monoclinic HfZrTa2Se8 (hafnium zirconium tantalum selenide) (Cm, no. 8), substitutional bromine impurity at the selenium site (Br_{Se}) (site 6 of 8), 1 out of 16
functional: PET-MAD-S 1.6 (machine-learned potential)
remark: doubtful: it includes the strain energy of another functional's geometry
substitution energy: -0.3 eV

orthorhombic ScIn2AlN4 (scandium indium aluminum nitride) (Amm2, no. 38)
functional: DFT-r2SCAN
lattice constant a: 3.397 Å
lattice constant b: 6.871 Å
lattice constant c: 9.517 Å

eulytine (bismuth orthosilicate), substitutional nickel impurity at the bismuth site (Ni_{Bi}), 1 out of 8
functional: PBEsol+DMFT
largest lasting moment of a d shell in the paramagnet: 1.829 μB
largest instantaneous moment of a d shell: 1.873 μB

Te6As7P (Pm)
functional: DFT (LDA)
remark: doubtful: it includes the strain energy of another functional's geometry
energy of formation: 0.0 eV per atom

Sc4AlAs3Se3 (Pmm2)
functional: DFT-r2SCAN
bulk modulus: 35 GPa

tetragonal Cs2PdH4 (cesium palladium hydride) (I4/mmm, no. 139)
functional: RPA@r2SCAN
energy of formation: -0.3 eV per atom

SnGeSc4Te8 (C222)
functional: DFT-r2SCAN
mean distance from Sn to its 6 nearest neighbours: 3.070 Å

Ta2MoCo (P4/mmm), (110) surface, 8.9 Å film
functional: MACE-MPA-0 (machine-learned potential)
surface energy: 2.4 J/m²